LAK + Landauer transport gives the C11b WSi2 (-9 3 4)/(7 -1 -16) 59° asymmetric grain boundary (remark: the same calculation in r2SCAN missed its lab check on pure metals' clean boundaries; a lower structure may exist; sensitive to the cell, as the crystal has few channels) a specific resistance of 23.8 fΩ m², a mean electron reflection probability (incident from the (-9 3 4) grain) of 75.6 %, a mean electron reflection probability (incident from the (7 -1 -16) grain) of 78.3 % and a Landauer conductance per area of 0.03229 ×10¹⁵ S/m².
PBEsol + spin-orbit coupling + Landauer transport gives the metal/barrier/metal stack of bcc W(110), 3 atomic planes of N-terminated NaCl-structure TiN(111), and bcc W(110) (listed from the bottom up, matched at 10:9:10 surface cells, strained by up to 1.3%, close-packed rows parallel) (remark: the same calculation in r2SCAN missed its lab check on sharp joins of pure metals; an idealized interface) a specific resistance of 3.14 fΩ m², a mean electron reflection probability of 70.2 % and a Landauer conductance per area of 0.2233 ×10¹⁵ S/m².
PBEsol + Landauer transport predicts that the extrinsic stacking fault on (1 1 1) with displacement vector 1/6[1 1 -2] on each of two planes in fcc Cu (remark: the same calculation in r2SCAN missed its lab check) has a specific resistance of 0.0359 fΩ m², a mean electron reflection probability of 3.85 % and a Landauer conductance per area of 1.073 ×10¹⁵ S/m².
r2SCAN + Landauer transport gives the bcc Mo(110) / about 7 Å of melt-quenched Mo2O5 / bcc Mo(110) junction (the lowest in energy of 3 small samples, listed from the bottom up, close-packed rows parallel) (remark: this method missed its lab check on sharp joins of pure metals; a learned potential made the glass; the film has reacted with the leads) a specific resistance of 8.02 fΩ m², a mean electron reflection probability of 90.3 % and a Landauer conductance per area of 0.1126 ×10¹⁵ S/m².